Simulation summary

r2SCAN+rVV10 predicts that Hf4O [Cmce] has a net spin moment of 0.00 μB/atom.
r2SCAN+U gives MgFe(CO3)2 [R-3] an enthalpy of formation of -1.96 eV per atom.